vdW-DF2 predicts that TaTi3V6W2 (R3m) (remark: doubtful: it includes the strain energy of another functional's geometry) has a ΔE_mix vs. R-3m Ta2V3W and R-3m Ti2V3W of -0.015 meV/atom.